First-principles data

GGA-PBEsol gives the (001) surface of Rb (I4/mmm, no. 139) (21.3 Å film) a density of states within about 0.2 eV of the Fermi level of 0.972 states/eV per atom.
GGA-PBEsol predicts that the Ta_Ir defect in CrIr3 (Pm-3m, no. 221) (1 in 24) has a density of states within about 0.4 eV of the Fermi level of 0.791 states/eV per atom, a spin polarisation near the Fermi level of 31.53 %, a net spin moment of the cell of 9.571 μB and a largest spin moment on one atom of 1.637 μB.
r²SCAN predicts that Se substituting for Br (5-fold site) in Li2MnBr4 (Cmmm) (1 in 16) has a net spin moment of the cell of 19 μB and a largest spin moment on one atom of 4.602 μB.
HSE predicts that the (111) surface of La6In2N (Fm-3m, no. 225) (17.5 Å film) has a work function of 3.0 eV.
GGA-PBEsol predicts that the neutral Pd_Hf defect in HfFePdAl (I-4m2, no. 119) (32-atom cell) has a mean outward shift of the defect site's first shell of neighbours of -0.027 Å and a largest shift of a host atom of 0.097 Å.
r2SCAN+D3(BJ) gives the (001) surface of Na4UO5 (I4/m) (6.9 Å film) an ionization potential of 4.1 eV.
MACE-MPA-0 (machine-learned potential) predicts that Zn3PbSe4 (Pm-3m, no. 221) (remark: doubtful: the cell and its end members may not have kept one structure) has an energy of mixing from PbSe and ZnSe in the Fm-3m structure of 133.0 meV/atom.
PET-OMAD-S+D3(BJ) (machine-learned potential) predicts that ordered CdI1.25Br0.75 (Pm, no. 6) has a bulk modulus of 24 GPa.
optB88-vdW predicts that the (100) surface of SrO2 (Immm, no. 71) (6.3 Å film) (remark: doubtful: it includes the strain energy of another functional's geometry) has a surface energy of 1.0 J/m2.
HSE gives the (110) surface of FeRh2Al3 (P4/mmm, no. 123) (4.1 Å film) a density of states within about 0.2 eV of the Fermi level of 0.340 states/eV per atom, a spin polarisation near the Fermi level of 8.36 % and a largest spin moment on one atom of 2.816 μB.
r²SCAN predicts that the Ta_Ti defect in TiCu2 (Fd-3m, no. 227) (1 in 8) has a substitution energy of 0.6 eV.
r²SCAN predicts that the Ge_P defect in BaFe2P2O8 (R-3, no. 148) (1 in 8) has a lattice constant a of 4.857 Å, a lattice constant c of 23.73 Å, a mean distance from the doped site to its 4 nearest neighbours of 1.750 Å and a change in volume per atom of 1.227 %.
HISS predicts that Y2IrIn (P4/mmm, no. 123) has a density of states within about 0.4 eV of the Fermi level of 0.430 states/eV per atom.
r²SCAN gives Ca6CoNiMn2O12 (R32, no. 155) (remark: not the ground state) a reflectance at 589 nm of 18.33 %, a refractive index at 589 nm of 2.496, an extinction coefficient at 589 nm of 0.050, a refractive index at 193 nm of 1.968 and an extinction coefficient at 193 nm of 0.909.
r2SCANh predicts that the Ti_Mg defect in wurtzite MgTe (P63mc, no. 186) (1 in 24) has a computed gap between filled and empty levels of 2.439 eV, a net spin moment of the cell of 2 μB and a largest spin moment on one atom of 1.633 μB.
GGA-PBEsol predicts that the Sb_Mg defect in Ca3MgO4 (Cmmm, no. 65) (1 in 4) has a computed widest gap near the Fermi level of 1.954 eV and a computed gap between filled and empty levels of 0.000 eV.
MS1 gives a 2D slab of GeP (R-3m, no. 166) (1 layer) (remark: doubtful: it includes the strain energy of another functional's geometry) a formation energy of 0.0 eV/atom.
GGA-PBEsol gives the Y_Ba defect in BaPd2InAl (Cmme, no. 67) (1 in 6) a substitution energy of -0.3 eV.
GGA-PBEsol predicts that BaLaAgS3 (P21/m) has a lowest optical phonon at the zone centre (negative if imaginary) of 58.51 cm⁻¹.
r²SCAN gives the Sc_Ag defect in AgInSe2 (R-3m, no. 166) (14.3% Sc) a density of states within about 0.4 eV of the Fermi level of 0.154 states/eV per atom.
GGA-PBEsol predicts that the neutral V_Ni defect in ZrNi4P2 (P42/mnm, no. 136) (28-atom cell) has a density of states within about 0.4 eV of the Fermi level of 0.709 states/eV per atom.
rVV10 gives the P_Se defect (site 1 of 4) in VSnS2Se2 (Pm, no. 6) (25% P) a density of states within about 0.4 eV of the Fermi level of 0.532 states/eV per atom, a spin polarisation near the Fermi level of 19.59 %, a net spin moment of the cell of 0.689 μB and a largest spin moment on one atom of 0.731 μB.
HSE predicts that the (111) surface of Tl2ReCl6 (Fm-3m, no. 225) (11.2 Å film) (remark: not the ground state) has a magnetic moment of 0.3 μB/atom.
MACE-MPA-0 (machine-learned potential) gives the (010) surface of CoGa2 (Fddd, no. 70) (6.5 Å film) a surface energy of 1.3 J/m2.
GGA-PBEsol gives Y3PtAl3Ge2 (P-62m, no. 189) a density of states within about 0.2 eV of the Fermi level of 0.420 states/eV per atom, a shear modulus (Hill average) of 62.24 GPa, a Young's modulus (Hill average) of 154.6 GPa, an elastic constant C11 of 152.8 GPa, an elastic constant C12 of 68.48 GPa and an elastic constant C13 of 66.46 GPa.
MACE-MPA-0 (machine-learned potential) predicts that Sc2HfP2 (P4/mbm, no. 127) has a volume of 18 Å³/atom.
HSE gives the (100) surface of NbW2Mo3 (Cmmm, no. 65) (9.0 Å film) a computed band gap of 0.0 eV.
r2SCAN+rVV10 gives a sheet of Ca2MnBr6 (C2/m) (2 layers) a magnetic moment of 0.6 μB/atom.
HSE predicts that Sc4Ni8Pt8ZnAu3 (Fmm2, no. 42) has a density of states within about 0.4 eV of the Fermi level of 0.425 states/eV per atom.
HSE predicts that TiSnS4 (P2221) has a computed widest gap near the Fermi level of 2.401 eV and a computed gap between filled and empty levels of 2.401 eV.
r²SCAN gives Cu2GaAlS4 (I-42m, no. 121) a lattice constant a of 5.249 Å and a lattice constant c of 10.70 Å.
MS-PBEl gives PtAuGa2 (P-3m1, no. 164) (remark: doubtful: it includes the strain energy of another functional's geometry) a formation energy of -0.5 eV/atom.